DFT results

r2SCAN predicts that a (010)-oriented BiYO4 surface in C2/c, No. 15 (11.0-Å-thick slab) has a calculated bandgap energy of 1.41 eV.

SevenNet-0+D3(BJ) (machine-learned potential) predicts that a neutral V_O center (3-fold site) in InNaGe2O6 in C2/c, No. 15 (40-atom cell, μi = μi(pure element)) has a formation energy E_f of 3.38 eV.